Ir₄Ga₃Ge (P4/mmm) by PBEsol (remark: without LO-TO splitting) → maximum zone-center phonon frequency (no LO-TO splitting) 239 cm-1
InGaAlN₃ (Pmm2) by HISS → computed direct gap Eg,dir 3.165 eV
Cs₃NaAu₄ (Pm-3m) by B3PW91 → atomic volume 47.3 Å^3/atom
Al₅N₂P₂Sb (R3m) by optB88-vdW → atomic volume 17.8 Å^3/atom
barium zirconium sulfide (BaZrS₃) (R-3c) by HSE06 → atomic volume 25.0 Å^3/atom
CdSiN₂ (I-42d), -1.2% (001) biaxial strain by PBEsol (remark: without LO-TO splitting) → maximum zone-center phonon frequency (no LO-TO splitting) 903 cm-1
Mg₃ZrIr₄ (Im-3m) by PBEsol → electrical resistivity at 300 K 4.2 μΩ cm
Cs₂TiCl₄Br₂ (C2/m) by r2SCAN (remark: without LO-TO splitting) → maximum zone-center phonon frequency (no LO-TO splitting) 320 cm-1
Co3CuAl2 (P4mm), -1.5% biaxial strain in the (001) plane by PBEsol+SOC → net magnetic moment μ 0.40 Bohr magnetons per atom
iron monoaluminide (FeAl) (Imma), +3% (001) biaxial strain by PET-OMat-S (machine-learned potential) → E_strained − E_unstrained 15.43 meV atom⁻¹, average in-plane stress (tensile positive) 6.352 GPa
Cd₂Hg₂ZnS₅ (R3m), (0001)-plane biaxial strain: +1.5%, cell clamped out of plane by PBEsol → E_strained − E_unstrained 4.483 meV atom⁻¹, average in-plane stress (tensile positive) 1.953 GPa
CaMg₂Cd₂ (I4/mmm) by LDA → density of states within about 0.2 eV of the Fermi energy 0.549 states/eV per atom
Si₂SnGe (Cc), uniaxial strain ε = -1% along [001] by SevenNet-0 (machine-learned potential) → atomic volume 24.4 Å^3/atom
CaZnSi (Imma), fixed CaAlSi cell by PBEsol → λ 0.512, electron mean free path (EMFP) at 300 K 7.196 nm
BaPb3S4 (Cmmm) by PET-MAD-S 1.6 (machine-learned potential) (remark: without LO-TO splitting) → maximum zone-center phonon frequency (no LO-TO splitting) 249 cm-1
In₄BAs₅ (I-4) by mBEEF → computed direct gap Eg,dir 0.441 eV
Zr₄Se₃S₅ (Cm) by GFN1-xTB (tight binding) (remark: doubtful: it relaxed to a cell whose proportions differ from the given one's by over 8%) → me* 1.54 m0
NbRhSb (F-43m) by r2SCAN → length of lattice vector a 6.191 Å, calculated density 8.891 g/cm3, avg. NN distance rNN 2.681 Å, average distance from Sb to its 4 nearest neighbors 2.681 Å
Ga₂AlN₂Sb (P3m1) by SCAN → density of states within about 0.2 eV of the Fermi energy 0.181 states/eV per atom
MgZn₄S₃Te₂ (Imm2), fixed CdZn₄S₃Te₂ cell by r2SCAN → lowest zone-centre optic mode frequency (negative when imaginary) 42.96 cm-1
SrHgF₄ (P4/mmm), m/n superlattice, m = 1, n = 1 by SevenNet-l3i5 (machine-learned potential) → atomic volume 15.9 Å^3/atom
KZrO₃ (C2/m) by MACE-MPA-0 (machine-learned potential) → lowest zone-centre optic mode frequency (negative when imaginary) 95.05 cm-1
ScZnAlO₄ (R3m) by PBEsol on HSE06 bands+SOC → one-third of the trace of the electron mobility tensor at 300 K 161.9 cm2/V·s, basal-plane electron mobility at 300 K 176.5 cm2/V·s, μe along c at 300 K 132.7 cm2/V·s, electron mobility along the stress direction at 300 K 132.7 cm2/V·s, μn (⊥ stress, avg., 300 K) 176.5 cm2/V·s
CsRb₄AgO₂Te (P4/mmm) by PBEsol → stiffness matrix element C44 5.79 GPa, maximum zone-centre vibrational frequency of the computational cell 527.5 cm-1, energy relative to the composition-weighted average of Cs₅AgO₂Te and Rb₅AgO₂Te in their P4/mmm forms 0.227 meV atom⁻¹, Hill-averaged Poisson ratio 0.310, polycrystalline P-wave velocity 2.910 km/s, transverse sound velocity vt of the polycrystalline aggregate 1.526 km/s